The etch step CF4(g) → CF3 (on 1 O and 1 Sr) + F (on 4 Sr and 1 Ti) (CF4 breaking its C-F bond) on (001)-oriented tetragonal SrTiO$_{3}$ with a clean SrO-terminated surface (1.21 nm² cell) was studied in r2SCAN+rVV10, where its F-C separation at the saddle point (bond broken in the reaction) equals 1.43 Å and its ν$_{imag}$ of the transition state (lower bound) equals 378 cm-1.